Simulation summary

Within HSE06 + spin-orbit coupling, holes in Ba3CdTa2O9 (space group P-3m1) is found to have a Seebeck coefficient at 300 K and a carrier concentration of 1e+18 cm⁻³ of 707 μV K⁻¹, a Seebeck coefficient at 300 K and a carrier concentration of 1e+19 cm⁻³ of 510 μV K⁻¹, a Seebeck coefficient at 300 K and a carrier concentration of 1e+20 cm⁻³ of 327 μV K⁻¹ and a Seebeck coefficient at 300 K and a carrier concentration of 1e+21 cm⁻³ of 165 μV K⁻¹.

Within r²SCAN + spin-orbit coupling, mobile electrons in monoclinic BaF$_4$ (space group P2$_1$/m) is found to have a Seebeck coefficient at 300 K and a carrier concentration of 1e+18 cm⁻³ of -870 μV K⁻¹, a Seebeck coefficient at 300 K and a carrier concentration of 1e+19 cm⁻³ of -672 μV K⁻¹, a Seebeck coefficient at 300 K and a carrier concentration of 1e+20 cm⁻³ of -473 μV K⁻¹ and a Seebeck coefficient at 300 K and a carrier concentration of 1e+21 cm⁻³ of -273 μV K⁻¹.

Within r²SCAN + spin-orbit coupling, electrons in AgPSe3 (space group C2/m) (remark: The undoped crystal's own electrons and holes change the coefficient by 10 μV/K or more up to 10¹⁹ per cm³ at 900 K, and the second set's often at heavier doping and lower temperature too. Those values hang on the gap, and on giving electrons and holes the same relaxation time. r2SCAN usually makes a gap too narrow. HSE06 gives these bands a gap of 1.53 eV) is found to have a Seebeck coefficient at 300 K and a carrier concentration of 1e+18 cm⁻³ of -557 μV K⁻¹, a Seebeck coefficient at 300 K and a carrier concentration of 1e+19 cm⁻³ of -362 μV K⁻¹, a Seebeck coefficient at 300 K and a carrier concentration of 1e+20 cm⁻³ of -193 μV K⁻¹ and a Seebeck coefficient at 300 K and a carrier concentration of 1e+21 cm⁻³ of -80 μV K⁻¹.

Mobile holes (h⁺) in orthorhombic Li$_2$VO$_2$(PO$_4$) (space group Pna2$_1$) was studied in HSE06 + spin-orbit coupling (remark: The holes are so heavy that they may hop rather than move in bands, which the calculation assumes), where its Seebeck coefficient at 300 K and a carrier concentration of 1e+18 cm⁻³ equals 753 μV K⁻¹, its Seebeck coefficient at 300 K and a carrier concentration of 1e+19 cm⁻³ equals 554 μV K⁻¹, its Seebeck coefficient at 300 K and a carrier concentration of 1e+20 cm⁻³ equals 357 μV K⁻¹ and its Seebeck coefficient at 300 K and a carrier concentration of 1e+21 cm⁻³ equals 164 μV K⁻¹.

Electrons in Ca2InNbO6 (space group P21/c) was studied in r²SCAN + spin-orbit coupling, where its Seebeck coefficient at 300 K and a carrier concentration of 1e+18 cm⁻³ equals -514 μV K⁻¹, its Seebeck coefficient at 300 K and a carrier concentration of 1e+19 cm⁻³ equals -320 μV K⁻¹, its Seebeck coefficient at 300 K and a carrier concentration of 1e+20 cm⁻³ equals -160 μV K⁻¹ and its Seebeck coefficient at 300 K and a carrier concentration of 1e+21 cm⁻³ equals -69 μV K⁻¹.

Within HSE06 + spin-orbit coupling, holes in LiBeAs (space group P4/nmm) is found to have a Seebeck coefficient at 300 K and a carrier concentration of 1e+18 cm⁻³ of 484 μV K⁻¹, a Seebeck coefficient at 300 K and a carrier concentration of 1e+19 cm⁻³ of 303 μV K⁻¹, a Seebeck coefficient at 300 K and a carrier concentration of 1e+20 cm⁻³ of 148 μV K⁻¹ and a Seebeck coefficient at 300 K and a carrier concentration of 1e+21 cm⁻³ of 36 μV K⁻¹.

Within r²SCAN + spin-orbit coupling, mobile electrons in rhombohedral SiO$_2$ (space group R-3) is found to have a Seebeck coefficient at 300 K and a carrier concentration of 1e+18 cm⁻³ of -430 μV K⁻¹, a Seebeck coefficient at 300 K and a carrier concentration of 1e+19 cm⁻³ of -238 μV K⁻¹ and a Seebeck coefficient at 300 K and a carrier concentration of 1e+20 cm⁻³ of -84 μV K⁻¹.

Mobile electrons in tetragonal Ag$_2$BeSnS$_4$ (space group I-42m) was studied in HSE06 + spin-orbit coupling, where its Seebeck coefficient at 300 K and a carrier concentration of 1e+18 cm⁻³ equals -312 μV K⁻¹, its Seebeck coefficient at 300 K and a carrier concentration of 1e+19 cm⁻³ equals -135 μV K⁻¹ and its Seebeck coefficient at 300 K and a carrier concentration of 1e+20 cm⁻³ equals -40 μV K⁻¹.

Within HSE06 + spin-orbit coupling, mobile holes (h⁺) in rhombohedral CuIn$_4$SbS$_8$ (space group R3m) is found to have a Seebeck coefficient at 300 K and a carrier concentration of 1e+18 cm⁻³ of 661 μV K⁻¹, a Seebeck coefficient at 300 K and a carrier concentration of 1e+19 cm⁻³ of 467 μV K⁻¹, a Seebeck coefficient at 300 K and a carrier concentration of 1e+20 cm⁻³ of 268 μV K⁻¹ and a Seebeck coefficient at 300 K and a carrier concentration of 1e+21 cm⁻³ of 68 μV K⁻¹.

Mobile holes (h⁺) in orthorhombic Zn(NH$_3$)CO$_3$ (space group Pna2$_1$) was studied in r²SCAN + spin-orbit coupling, where its Seebeck coefficient at 300 K and a carrier concentration of 1e+18 cm⁻³ equals 692 μV K⁻¹, its Seebeck coefficient at 300 K and a carrier concentration of 1e+19 cm⁻³ equals 494 μV K⁻¹, its Seebeck coefficient at 300 K and a carrier concentration of 1e+20 cm⁻³ equals 301 μV K⁻¹ and its Seebeck coefficient at 300 K and a carrier concentration of 1e+21 cm⁻³ equals 140 μV K⁻¹.

Within HSE06 + spin-orbit coupling, mobile electrons in beta-TeI is found to have a Seebeck coefficient at 300 K and a carrier concentration of 1e+18 cm⁻³ of -498 μV K⁻¹, a Seebeck coefficient at 300 K and a carrier concentration of 1e+19 cm⁻³ of -300 μV K⁻¹, a Seebeck coefficient at 300 K and a carrier concentration of 1e+20 cm⁻³ of -112 μV K⁻¹ and a Seebeck coefficient at 300 K and a carrier concentration of 1e+21 cm⁻³ of -17 μV K⁻¹.

Within r²SCAN + spin-orbit coupling, mobile holes (h⁺) in Ruddlesden-Popper Ba$_2$PbO$_4$ (space group I4/mmm) is found to have a Seebeck coefficient at 300 K and a carrier concentration of 1e+18 cm⁻³ of 753 μV K⁻¹, a Seebeck coefficient at 300 K and a carrier concentration of 1e+19 cm⁻³ of 555 μV K⁻¹, a Seebeck coefficient at 300 K and a carrier concentration of 1e+20 cm⁻³ of 358 μV K⁻¹ and a Seebeck coefficient at 300 K and a carrier concentration of 1e+21 cm⁻³ of 171 μV K⁻¹.

Within r²SCAN + spin-orbit coupling, electrons in Pb2(HF2)(PF6)F2 (space group P-1) is found to have a Seebeck coefficient at 300 K and a carrier concentration of 1e+18 cm⁻³ of -731 μV K⁻¹, a Seebeck coefficient at 300 K and a carrier concentration of 1e+19 cm⁻³ of -532 μV K⁻¹, a Seebeck coefficient at 300 K and a carrier concentration of 1e+20 cm⁻³ of -335 μV K⁻¹ and a Seebeck coefficient at 300 K and a carrier concentration of 1e+21 cm⁻³ of -141 μV K⁻¹.

Within r²SCAN + spin-orbit coupling, mobile holes (h⁺) in monoclinic AgIr(SO$_4$)$_2$ (space group C2/m) is found to have a Seebeck coefficient at 300 K and a carrier concentration of 1e+18 cm⁻³ of 746 μV K⁻¹, a Seebeck coefficient at 300 K and a carrier concentration of 1e+19 cm⁻³ of 547 μV K⁻¹, a Seebeck coefficient at 300 K and a carrier concentration of 1e+20 cm⁻³ of 349 μV K⁻¹ and a Seebeck coefficient at 300 K and a carrier concentration of 1e+21 cm⁻³ of 151 μV K⁻¹.

Within r²SCAN + spin-orbit coupling, mobile electrons in cubic CuSc$_5$S$_8$ (space group F-43m) (remark: The undoped crystal's own electrons and holes change the coefficient by 10 μV/K or more up to 10¹⁸ per cm³ at 900 K, and the second set's often at heavier doping and lower temperature too. Those values hang on the gap, and on giving electrons and holes the same relaxation time. r2SCAN usually makes a gap too narrow. HSE06 gives these bands a gap of 2.09 eV) is found to have a Seebeck coefficient at 300 K and a carrier concentration of 1e+18 cm⁻³ of -554 μV K⁻¹, a Seebeck coefficient at 300 K and a carrier concentration of 1e+19 cm⁻³ of -358 μV K⁻¹, a Seebeck coefficient at 300 K and a carrier concentration of 1e+20 cm⁻³ of -177 μV K⁻¹ and a Seebeck coefficient at 300 K and a carrier concentration of 1e+21 cm⁻³ of -51 μV K⁻¹.

Within r²SCAN + spin-orbit coupling, electrons in BaZn(CO3)2 (space group R-3) is found to have a Seebeck coefficient at 300 K and a carrier concentration of 1e+18 cm⁻³ of -471 μV K⁻¹, a Seebeck coefficient at 300 K and a carrier concentration of 1e+19 cm⁻³ of -276 μV K⁻¹, a Seebeck coefficient at 300 K and a carrier concentration of 1e+20 cm⁻³ of -108 μV K⁻¹ and a Seebeck coefficient at 300 K and a carrier concentration of 1e+21 cm⁻³ of -28 μV K⁻¹.